First-principles data

| Crystal | Symmetry | System | expt. | Functional | Remark | Result |
|---|---|---|---|---|---|---|
| Ca2TiSnO6 | I4/m | - | - | rigid-ion Morse (force field) | - | cell volume per atom 11.9 Å³ per atom |
| delafossite LaCuO2 | R-3m | +1.5% biaxial strain in the (0001) plane | - | PBE | - | E_strained − E_unstrained 4.111 meV/atom; mean in-plane normal stress in the tension-positive convention 2.345 GPa |
| MgZnSe2 | P63mc | - | - | PET-MAD-S 1.6 (machine-learned potential) | - | cell volume per atom 24.5 Å³ per atom |
| rocksalt vanadium carbide | - | - | formation enthalpy = -100.83 kJ/mol (298 K) | MACE-MPA-0 (machine-learned potential) | - | formation enthalpy -0.45 eV per atom |
| BaPbSn2O6 | P4/mmm | - | - | WC | - | effective mass of electrons 0.18 m_e |
| ordered Sn0.2Si0.8C | I-4m2 | at 5 GPa | - | PBE | - | cell volume per atom 11.3 Å³ per atom |
| NaBa3N | P63/mmc | - | - | LDA | - | cell volume per atom 37.3 Å³ per atom |
| bcc tantalum | - | - | bulk modulus = 193 GPa | TPSS | - | incompressibility 209 GPa |
| K2NaGaAs2 | Ibam | - | - | PBEsol | doubtful | harmonic mean of the directional hole effective masses 0.350 m_e |
| ZnPbSn2O6 | Cm | - | - | PW91 | - | effective mass of electrons 0.43 m_e |
| BaSi2 (barium disilicide) | P6/mmm | at 2 GPa | - | SevenNet-0 (machine-learned potential) | - | softest optical mode frequency at q = 0 (negative if unstable) -44.82 cm-1 |
| WMoS4 | - | sheet, +1% biaxial strain in its plane | - | PBE | - | CBM depth below vacuum 4.25 eV |
| ordered Sc1.5Al0.5YN3 | P3m1 | - | - | PET-MAD-S 1.6 (machine-learned potential) | - | incompressibility 130 GPa |
| Ba3WS6 | Fm-3m | at 3 GPa | - | PET-OMAD-S (machine-learned potential) | - | cell volume per atom 26.9 Å³ per atom |
| LiSe2NbO7 | Cmcm | - | - | LDA | doubtful: it includes the strain energy of another functional's geometry | formation enthalpy -1.84 eV per atom |
| BAl3Sb4 | Pmm2 | at 4.5 GPa | - | optB88-vdW | - | cell volume per atom 23.6 Å³ per atom |
| zinc-blende InP | F-43m | +2.4% biaxial strain in the (001) plane | unstrained InP (cubic (-43m), F-43m): band gap = 1.35 eV | LDA | doubtful: the gap is so narrow that the bands may be crossed or inverted | computed energy gap 0.14 eV |
| ZrNbN2 | Imma | +1% uniaxial strain along [100], other dimensions held | - | PET-OMat-S (machine-learned potential) | - | E_strained − E_unstrained 1.404 meV/atom; σ (uniaxial, tension positive) 3.873 GPa |
| MgI2 (magnesium iodide) | R-3m | -1.5% biaxial strain in the (0001) plane | - | HSEsol | - | computed minimum direct band gap 4.584 eV |
| AlGaZnO4 | R3m | - | - | MACE-MPA-0 (machine-learned potential) | - | cell volume per atom 10.7 Å³ per atom |
| MoSi2 | P6222 | on the lattice of CrSi2 | - | SevenNet-l3i5 (machine-learned potential) | - | softest optical mode frequency at q = 0 (negative if unstable) 105.5 cm-1 |
| CuGaSTe | R3m | - | - | PBE | doubtful: the gap is so narrow that the bands may be crossed or inverted | computed minimum direct band gap 0.523 eV |
| ordered Cd0.5Hg0.5Br2 | P-4m2 | +1.5% biaxial strain in the (001) plane, other dimensions held | - | PBE+D3(BJ) | without LO-TO splitting | ω_max(Γ) 183 cm-1 |
| CsKTeCl6 | F-43m | +1.5% biaxial strain in the (111) plane | - | PBE | doubtful | effective mass of electrons 0.70 m_e |
| Ni2AgSn | F-43m | - | - | MACE-MPA-0 (machine-learned potential) | - | softest optical mode frequency at q = 0 (negative if unstable) 106.0 cm-1 |
| LaBiAl2O6 | P42/mcm | - | - | SevenNet-l3i5+D3(BJ) (machine-learned potential) | - | cell volume per atom 10.8 Å³ per atom |
| Ag2CuSn | P3m1 | - | - | LDA | doubtful | density of states within about 0.2 eV of the Fermi energy 0.316 states/eV per atom |
| In2NAs | P3m1 | +1% biaxial strain in the (0001) plane, other dimensions held | - | r2SCAN | - | density of states within about 0.2 eV of the Fermi energy 0.165 states/eV per atom |
| LuS2 | P4/nmm | - | - | PBEsol | - | density of states within about 0.2 eV of the Fermi energy 0.139 states/eV per atom |
| YB3O6 (yttrium metaborate) | Ibam | +2.4% biaxial strain in the (100) plane | - | r2SCAN | - | effective mass of electrons 1.08 m_e |
| ordered Cd0.25Zn0.75Te | P3m1 | +1% uniaxial strain along [0001] | - | PBE0 | - | computed minimum direct band gap 2.276 eV |
| Sc2Ge2Te5 | P-3m1 | - | - | rev-vdW-DF2 | - | a-axis length 4.168 Å; unit-cell edge length c 17.06 Å; ρ 5.648 g/cm^3; mean nearest-neighbour distance 2.915 Å |